{"formula": "rhombohedral ordered YSc0.5In0.5N2", "sg": "R-3m", "case": "(11-20) surface, 6.7 Å thin film", "xc": "HSEsol", "ionization energy [eV]": 4.0}
{"formula": "TiSnS4", "sg": "C2/m", "case": "sheet, 1 layer", "xc": "PBE+D3(BJ)", "cleavage energy [J/m2]": 0.4}
{"formula": "trigonal ordered Sr0.5Ca0.5CuSb", "sg": "P-3m1", "case": "(11-20) surface, 9.0 Å thin film", "xc": "PBEsol", "ionization energy [eV]": 3.4}
{"formula": "cubic MoAl12", "sg": "Im-3", "case": "neutral Mo_Al, cell size N_atoms = 26", "xc": "LDA", "density of states within about 0.4 eV of the Fermi energy [states/eV per atom]": 0.393}
{"formula": "InGaSb2", "sg": "P3m1", "case": "(11-20) surface, 6.7 Å film", "xc": "PET-OMAD-S (machine-learned potential)", "E_surf [J/m2]": 0.4}
{"formula": "1H-CaAlSi", "case": "(11-20) surface, 8.4 Å thin film", "xc": "PBE", "work function [eV]": 4.1}
{"formula": "trigonal ordered Cd0.5Zn0.5S", "sg": "P3m1", "case": "(11-20) surface, 3.9 Å thin film", "xc": "PBEsol", "E_surf [J/m2]": 0.3}
{"formula": "AlAs", "case": "(110) surface, 8.1 Å thin film", "xc": "LDA", "conduction band minimum below the vacuum level [eV]": 4.5, "measured": "AlAs (F-43m): electron affinity 3.5 eV (approximate value)"}
{"formula": "rhombohedral SiC3", "sg": "R3m", "case": "N_C (next to 3 C and 1 Si), -0.75% (0001) biaxial strain ({111} of the parent cubic lattice), 1 out of 21 replaced", "xc": "PBEsol", "a-axis length [Å]": 2.799, "c [Å]": 13.98, "average bond length at the dopant site (4 nearest neighbors) [Å]": 1.860, "relative variation of the volume per atom [%]": -0.541}
{"formula": "monoclinic ordered Al0.5Ga0.5VSe4", "sg": "C2", "xc": "PBE", "remark": "doubtful: it includes the strain energy of another functional's geometry", "ΔH_mix relative to GaVSe4 (I-4) and AlVSe4 (I-4) [meV atom⁻¹]": -0.405}
{"formula": "cubic K2PtBr6", "case": "(111) surface, 18.3 Å thin film", "xc": "r2SCAN", "average nearest-neighbor distance ⟨dNN⟩ [Å]": 2.723, "geometric slab thickness excluding atomic radii [Å]": 14.83, "shortest interatomic distance [Å]": 2.482}
{"formula": "TaNbC2", "sg": "C2/m", "case": "(100) surface, 11.1 Å film", "xc": "PET-OMat-S (machine-learned potential)", "E_surf [J/m2]": 1.2}
{"formula": "zinc-blende CdO", "case": "(110) surface, 7.3 Å thin film", "xc": "PBE", "average nearest-neighbor distance ⟨dNN⟩ [Å]": 2.160, "geometric slab thickness excluding atomic radii [Å]": 5.506, "shortest interatomic distance [Å]": 2.111}
{"formula": "rhombohedral ordered In0.2Ga0.4Al0.4Sb", "sg": "R3m", "xc": "HSEsol", "calculated Eg [eV]": 0.6}
{"formula": "monoclinic ordered Al0.125In0.25Ga0.625As", "sg": "Cm", "xc": "HSE03", "remark": "doubtful: it includes the strain energy of another functional's geometry", "ΔH_mix relative to In3Ga5As8 (Cm) and Al3Ga5As8 (Cm) [meV atom⁻¹]": 5.132}
{"formula": "Ru2GeSi", "sg": "P21", "case": "(100) surface, 9.5 Å film", "xc": "PET-OMat-S (machine-learned potential)", "E_surf [J/m2]": 1.8}
{"formula": "orthorhombic ordered Zr0.5Ti0.5Si2", "sg": "Amm2", "case": "Al_Si (site 4 of 4), 1-in-20 replacement", "xc": "r2SCAN", "density of states within about 0.4 eV of the Fermi energy [states/eV per atom]": 0.244}
{"formula": "cubic Fe", "sg": "Fm-3m", "case": "(111) surface, 7.9 Å thin film", "xc": "PBE", "remark": "doubtful", "density of states within about 0.2 eV of the Fermi energy [states/eV per atom]": 2.440}
{"formula": "orthorhombic ordered NiGe0.5Si0.5", "sg": "Pmc21", "case": "(010) surface, 17.2 Å thin film", "xc": "LDA", "work function [eV]": 4.5}
{"formula": "monoclinic W4Mo2Ir3Ag3", "sg": "Pm", "case": "neutral Ag_Ir (next to 2 Ag, 2 Ir, 4 Mo and 4 W), cell size N_atoms = 24", "xc": "r2SCAN", "average outward movement of the atoms coordinating the defect site [Å]": 0.028, "largest displacement magnitude among host-lattice atoms [Å]": 0.060}
{"formula": "tetragonal InLiO", "sg": "P4/mmm", "case": "Co_Li, 25% Co-doped", "xc": "WC", "net magnetic moment of the simulation cell (spin only) [Bohr magnetons]": 0.999, "maximum site-projected spin moment [Bohr magnetons]": 0.907}
{"formula": "Hf3Sb", "sg": "P63/mmc", "xc": "r2SCAN", "remark": "doubtful: it includes the strain energy of another functional's geometry", "heat of formation [eV atom⁻¹]": -0.2}
{"formula": "Cu", "case": "(110) surface, 7.5 Å thin film", "xc": "WC", "remark": "doubtful: it includes the strain energy of another functional's geometry", "E_surf [J/m2]": 1.9, "measured": "Cu (Fm-3m): mean surface energy 1.67 J/m² (solid-vapour, used for boundary data at 1065 C)"}
{"formula": "trigonal ordered Cd0.5Hg0.5S", "sg": "P3m1", "xc": "PBEsol", "volume per atom [Å^3/atom]": 25}